According to r2SCAN with HSE06 band edges, Yb3Ge5 on diamond(110) (remark: this method failed its lab check) has an electron barrier height of 4.14 eV and a hole barrier height of 1.16 eV.
At the r2SCAN with HSE06 band edges level, 3C-SiC(001) covered by Fe₃Ga (remark: this method failed its lab check) shows an electron barrier height of 0.46 eV and a hole barrier height of 1.76 eV.
According to r2SCAN+rVV10 with HSE06 band edges, monolayer HfSe2 on Co(10-10) (remark: this method failed a lab check: a barrier's change between two contacts, against spectra) has an electron barrier height of 0.211 eV and a hole barrier height of 0.925 eV.
At the r2SCAN+rVV10 with HSE06 band edges level, CuPd(110) on LaAlO3(10−10) (rhombohedral perovskite structure) shows an electron barrier height of 2.16 eV.
According to r2SCAN+rVV10 with HSE06 band edges, TiSi₂(021) (Cmcm) on top of cubic HfO₂(110) (remark: this method failed a lab check: a barrier's change between two metals on one substrate) has an electron barrier height of 1.42 eV and a hole barrier height of 4.01 eV.
According to r2SCAN+rVV10 with HSE06 band edges, Na(110) on GaN(112̄0) has an electron barrier height of 0.73 eV.
At the r2SCAN+rVV10 with HSE06 band edges level, B2 NdHg(100) on top of mullite-type Bi₂Al₄O₉(010) (remark: this method failed a lab check: a barrier's change between two metals on one substrate; 4f levels left out) shows an electron barrier height of 0.04 eV and a hole barrier height of 3.82 eV.
According to r2SCAN+rVV10 with HSE06 band edges, ζ-Fe2N-type W₂C(111) on top of SiO₂(001) (P4₁2₁2) (remark: this method failed a lab check: a barrier's change between two metals on one substrate) has an electron barrier height of 3.23 eV and a hole barrier height of 4.32 eV.